Computed values

According to scalar-relativistic ωB97M-V, an isolated pair of neutral Ne and Xe atoms (lowest electronic state found, relative to the separate atoms) (remark: the same calculation in r2SCAN missed its lab check on noble gases' repulsion below 80 eV) has an interaction energy (3 Å apart) of 0.068 eV and an interaction energy (3.25 Å apart) of 0.015 eV. At the scalar-relativistic LDA level, an isolated pair of neutral Ag and Pb atoms (lowest electronic state found, relative to the separate atoms) (remark: not checked against measurements; lacks spin-orbit coupling, which matters here) shows an interaction energy (1.2 Å apart) of 136.4 eV, an interaction energy (1.3 Å apart) of 88.07 eV, an interaction energy (1.4 Å apart) of 56.36 eV, an interaction energy (1.5 Å apart) of 35.83 eV, an interaction energy (1.6 Å apart) of 22.27 eV and an interaction energy (1.8 Å apart) of 7.488 eV. At the scalar-relativistic LDA level, a single gas-phase pair of neutral Nb and In atoms (lowest state found, referenced to the free atoms) (remark: not checked against measurements) shows an interaction energy (1.4 Å apart) of 42.76 eV, an interaction energy (1.5 Å apart) of 28.21 eV, an interaction energy (1.6 Å apart) of 18.45 eV, an interaction energy (1.8 Å apart) of 7.128 eV, an interaction energy (2 Å apart) of 1.947 eV and an interaction energy (2.2 Å apart) of -0.811 eV. According to scalar-relativistic ωB97M-V, a single gas-phase pair of neutral B and La atoms (lowest state found, referenced to the free atoms) (remark: not checked against measurements) has an interaction energy (1 Å apart) of 54.59 eV, an interaction energy (1.1 Å apart) of 33.78 eV, an interaction energy (1.2 Å apart) of 20.30 eV, an interaction energy (1.3 Å apart) of 11.82 eV, an interaction energy (1.4 Å apart) of 6.563 eV and an interaction energy (1.5 Å apart) of 3.214 eV.